Simulation summary

1. rock-salt SrSe [Fm-3m]: rVV10 enthalpy of formation -2.11 eV/atom; vs lab value: formation enthalpy -395.8 kJ/mol (single crystal, 298.15 K, re-evaluated from original calorimetric data, solution calorimetry)
2. tetragonal TmPO4 [I4_1/amd]: r2SCAN+D3 (remark: 4f levels left out) theoretical direct band gap 7.05 eV